AlAs8Ga7 (F-43m, #216), Ru_i, an ordered alloy | DD-RSH-CAM | shortest Ru–Ga bond length, q = +2 2.59 angstrom | shortest Ru–Al bond length, q = +1 2.56 angstrom | shortest Ru–Al bond length, q = 0 2.52 angstrom